{"compound": "Sm1 Tl3", "space_group": "Pm-3m, no. 221", "method": "DFT (r2SCAN)", "remark": "metallic, and in good metals electrons carry most of the heat", "K/μ": 2.73, "longitudinal speed of sound [km s⁻¹]": 2.63, "shear wave velocity [km s⁻¹]": 1.31, "average acoustic velocity [km s⁻¹]": 1.47, "Θ_D [K]": 145, "minimal lattice thermal conductivity (k_min) [W/mK]": 0.32}
{"compound": "KPrP4O12", "space_group": "C2/c", "method": "DFT (r2SCAN)", "K/μ": 1.15, "longitudinal speed of sound [km s⁻¹]": 4.41, "shear wave velocity [km s⁻¹]": 2.80, "average acoustic velocity [km s⁻¹]": 3.08, "Θ_D [K]": 382, "minimal lattice thermal conductivity (k_min) [W/mK]": 0.97}
{"compound": "Ca2 Ga6 Pt1", "space_group": "P-3m1, no. 164", "method": "DFT (r2SCAN)", "remark": "metallic, and in good metals electrons carry most of the heat", "K/μ": 2.59, "longitudinal speed of sound [km s⁻¹]": 4.10, "shear wave velocity [km s⁻¹]": 2.07, "average acoustic velocity [km s⁻¹]": 2.32, "Θ_D [K]": 260, "minimal lattice thermal conductivity (k_min) [W/mK]": 0.65}
{"compound": "Ag3Sc3TiS8", "space_group": "R-3m", "method": "DFT (r2SCAN)", "K/μ": 5.16, "longitudinal speed of sound [km s⁻¹]": 4.53, "shear wave velocity [km s⁻¹]": 1.78, "average acoustic velocity [km s⁻¹]": 2.02, "Θ_D [K]": 220, "minimal lattice thermal conductivity (k_min) [W/mK]": 0.61}